Formula & Space group & Functional & Occupation n_4s per Ga atom & Band center ε_4s − E_F of occupied Ga states [eV] & Occupation n_4p per Ga atom & Band center ε_4p − E_F of occupied Ga states [eV] \\
\hline
LaCu6Ga6 & Immm & r2SCAN & 1.2 & -6.54 & 2.3 & -3.84 \\